First-principles data

## InTe [Fm-3m]
LDA results
density of states within about 0.4 eV of the Fermi level: 0.426 states/eV per atom

## Ti5Ta3C4 [R3m]
HISS results
density of states within about 0.4 eV of the Fermi level: 0.418 states/eV per atom

## A15 Cr3Si
mBEEF results
density of states within about 0.4 eV of the Fermi level: 0.640 states/eV per atom

## Ca3BiO6 [R-3, no. 148], neutral Bi vacancy (site 2 of 2), 40 atoms/cell
PBEsol results
density of states within about 0.4 eV of the Fermi level: 0.206 states/eV per atom

## Zr2VPt [P4/mmm, no. 123], neutral vanadium vacancy, 32 atoms/cell
r²SCAN results
density of states within about 0.4 eV of the Fermi level: 0.730 states/eV per atom
spin polarisation near the Fermi level: -38.08 %
net spin moment of the cell: 11.2 μB
largest spin moment on one atom: 2.031 μB

## tetragonal CsO2, neutral O vacancy, 24 atoms/cell
r²SCAN results
density of states within about 0.4 eV of the Fermi level: 1.759 states/eV per atom

## Ti2NbAl5 [I4/mmm], Ga substituting for Al (next to 8 Al and 4 Nb), 1 in 25
PBEsol results
density of states within about 0.4 eV of the Fermi level: 0.603 states/eV per atom

## TiMo8 [I4/mmm, no. 139], neutral Mo vacancy (next to 6 Mo and 2 Ti), 27 atoms/cell
HSE06 results
density of states within about 0.4 eV of the Fermi level: 0.535 states/eV per atom

## Ti4C2PSe [P-6m2, no. 187], neutral C vacancy, 32 atoms/cell
PBEsol results
density of states within about 0.4 eV of the Fermi level: 0.449 states/eV per atom

## La2Pt3NiGa4 [P-4m2]
HSE06 results
density of states within about 0.4 eV of the Fermi level: 0.569 states/eV per atom

## MnPt5P [P4/mmm, no. 123], Co on the Pt site (11-fold site), site fraction 1/20
HSE06 results
density of states within about 0.4 eV of the Fermi level: 0.265 states/eV per atom
spin polarisation near the Fermi level: 11.98 %
net spin moment of the cell: 21.5 μB
largest spin moment on one atom: 4.466 μB

## Au4Ag [I4/mmm, no. 139], In on the Ag site, site fraction 1/5
vdW-DF-cx results
density of states within about 0.4 eV of the Fermi level: 0.265 states/eV per atom

## Hf4AuZnC2 [P-6m2, no. 187], neutral Zn-on-Hf antisite defect (site 1 of 2), 32 atoms/cell
PBEsol results
density of states within about 0.4 eV of the Fermi level: 0.580 states/eV per atom

## PdBiSe [P3m1, no. 156]
HISS results
density of states within about 0.4 eV of the Fermi level: 0.335 states/eV per atom

## La4Pt [I4/m, no. 87], neutral Pt vacancy, 25 atoms/cell
PBEsol results
density of states within about 0.4 eV of the Fermi level: 1.355 states/eV per atom

## TaVN [P3m1, no. 156], Bi on the Ta site, site fraction 1/9
vdW-DF-cx results
density of states within about 0.4 eV of the Fermi level: 0.639 states/eV per atom

## CoAgCu5 [I4mm, no. 107]
r²SCAN results
density of states within about 0.4 eV of the Fermi level: 0.405 states/eV per atom
spin polarisation near the Fermi level: -35.34 %
largest spin moment on one atom: 1.927 μB

## Mg7Sb [P-6m2, no. 187], neutral Mg vacancy (site 1 of 3), 48 atoms/cell
HSE06 results
remark: doubtful
density of states within about 0.4 eV of the Fermi level: 0.352 states/eV per atom

## TaWSi [Pnma, no. 62]
v2-sregTM results
density of states within about 0.4 eV of the Fermi level: 0.592 states/eV per atom

## ScHf2Si2 [P4/mbm, no. 127], Al on the Si site, site fraction 1/12
PBEsol results
density of states within about 0.4 eV of the Fermi level: 0.809 states/eV per atom

## CrMn2Ga [Fm-3m, no. 225], neutral Mn-on-Cr antisite defect, 32 atoms/cell
HLE17 results
remark: doubtful: the run may have ended in a false, metastable or unconverged electronic or spin state
density of states within about 0.4 eV of the Fermi level: 0.840 states/eV per atom
spin polarisation near the Fermi level: -44.83 %
net spin moment of the cell: 30.51 μB
largest spin moment on one atom: 3.511 μB

## BaCoGa4 [Pmma, no. 51], neutral Ga-on-Co antisite defect, 24 atoms/cell
PBEsol results
density of states within about 0.4 eV of the Fermi level: 0.366 states/eV per atom

## MgSc3Au2 [Pmc2_1, no. 26]
TASK results
density of states within about 0.4 eV of the Fermi level: 0.552 states/eV per atom

## TaPd14Cu [P4/mmm, no. 123], neutral Cu-on-Pd antisite defect (site 5 of 5), 32 atoms/cell
r2SCAN+SOC results
density of states within about 0.4 eV of the Fermi level: 0.887 states/eV per atom